compound, system, theory, remark, E_b = E_slab + E_atom − E_slab+atom [eV]
single platinum adatom on the (111) surface of TiN with a full monolayer of oxygen where the next nitrogen layer would be, no chemical reaction with the support, DFT-PBEsol, the same calculation in r2SCAN+rVV10 missed its lab check; rests on an intact structure that is metastable against reacting with the surface; the program warned about an electronic state; an idealized termination, 2.03